Calculated properties

free-standing (100) slab of monoclinic (P21/c) HfO2 with 6 cation layers, with 1 HF taken up on each face per 27 Å² cell by r2SCAN+rVV10 (remark: not checked against measurements) → layer-averaged bond length for cation layer 1 (layer 1 outermost, both faces averaged) 2.087 angstrom, layer-averaged bond length for cation layer 2 (layer 1 outermost, both faces averaged) 2.124 angstrom, layer-averaged bond length for cation layer 3 (layer 1 outermost, both faces averaged) 2.125 angstrom
the reaction C2H2* → 2 CH* on Al-terminated θ-CuAl2(001) by harmonic transition-state theory on rev-vdW-DF2 (remark: this method missed its lab check on barriers; the surface itself rearranges) → log10(k_1/s⁻¹), forward step, T = 200 °C 0.5, log10(k_1/s⁻¹), forward step, T = 300 °C 2.6, log10(k_1/s⁻¹), forward step, T = 400 °C 4.2, common logarithm of the rate constant of the back reaction in s⁻¹ per site, at 300 °C and unit coverages -4.6, log10 of the reaction probability per incident gas molecule at 300 °C 0.0
amorphous InGaZnO4 with 6.9 OH per nm², surface Ga atom (bonded to 4 O, and to O of the adsorbate; 2.6 Å below the adsorbate-free surface's top heavy atom) beside intact adsorbed EtOH, coverage 0.86 per nm² by HSE06 ΔSCF on r2SCAN+rVV10 geometries (remark: its lab check passed, but had no case like this; one small patch, and a learned potential made the glass; the surface is metastable, as it has a lower form; its calibration, in a metal, may not carry over) → Ga 2p3/2 BE (vs. E_vac of the adsorbate-free surface, one-point calibration to experiment) 1122.38 eV
clean GaN (10-10), reaction GeH4(g) → GeH3* + H* (dissociative adsorption; GeH3 goes to the N atom and H to the Ga atom) at two bonded surface atoms (bare Ga and bare N), 1.32 nm² cell by r2SCAN+rVV10 → zero-point vibrational contribution to the activation energy out of the adsorbed precursor state 0.00 eV, ΔE_ZPE of the TS with respect to the separated reactants 0.02 eV, ZPE correction to the adsorption energy of the unreacted adsorbed state 0.03 eV, zero-point energy correction to the reaction energy from the separated reactants to the product 0.05 eV
one Ca atom on free-standing monolayer graphene with three missing atoms forming a trivacancy by rev-vdW-DF2 on r2SCAN+rVV10 geometries (remark: not checked against measurements; leaving the opening costs more) → penetration barrier through the sheet from the landing site 2.06 eV
alpha-TeO2 [P41212, No. 92], substitutional Mo on the Te site (Mo_Te) by r²SCAN → molybdenum Bader net charge at a total defect charge of +2 2.77 e, molybdenum Bader net charge at a total defect charge of 0 2.76 e, molybdenum Bader net charge at a total defect charge of -1 2.55 e, molybdenum Bader net charge at a total defect charge of -2 2.33 e
w-AlN:(Hf,C) with Hf substituting 4.17% of cations and C substituting 4.17% of anions, stress-free, one quasi-random Al46Hf2C2N46 cell by r²SCAN → ε_11^S (static, ⊥ c) 8.19, ε_33^S (static) 11.20
SiH3(NMe2) adsorbed on a free monolayer of MoS2, coverage 0.72 per nm², intact by RPBE-D3//r2SCAN+rVV10 (remark: not checked against measurements) → ΔE_ads (negative means binding) -0.50 eV
elementary step Me-amd_ads + H2O_ads → HMe-amd_ads + OH_ads on the (111) facet of Rh, HMe-amd: N,N'-dimethylacetamidine, Me-amd: N,N'-dimethylacetamidinate by rev-vdW-DF2 → breaking O-H bond distance at the TS 1.20 angstrom, N···H distance in the TS geometry (bond making) 1.34 angstrom, imaginary frequency of the transition state (magnitude, rigid slab) 893 1/cm, net adsorbate charge at the transition state from Bader analysis -0.53 e, zero-point vibrational energy correction to the forward reaction barrier -0.11 eV
the gas-phase dissociative ionization e⁻ + NI3 → NI2⁺ + I + 2 e⁻ by r2SCAN-D4//ωB97X-D3(BJ) (remark: not checked against measurements; a ground state's spin is unsure) → 0 K thermochemical threshold energy 9.53 eV
dehydrated amorphous SiO2 surface exposing strained silicon atoms and bearing 1.4 free OH groups per square nanometer, O atom (in C3H7O; bonded to C, and to Si of the surface; accepting an H bond from O) of reacted iPrOH (split into C3H7O (on Si) and H (on O)), coverage 0.69 per nm² by r2SCAN on r2SCAN+rVV10 geometries (remark: one small patch, and a learned potential made the glass; the surface is metastable, as it has a lower form; other products may be lower) → Bader effective charge of oxygen in the ground state -1.38 e, O Bader charge (core-hole state, incl. hole charge) -0.78 e, core-hole-induced increase in the adsorbate's Bader electron count (overestimates CT) 0.18
regular O atom near the a-Al2O3/a-InGa3Zn2O8 interface, 1.9 Å into the amorphous Al2O3 from interface 2, total charge +1, reaction: O-H → H on another O, sought towards the channel's middle by HSE06 (remark: one path at one site in one model; not checked against measurements) → forward reaction barrier 0.54 eV, reverse barrier 0.24 eV, reaction energy, ΔE 0.30 eV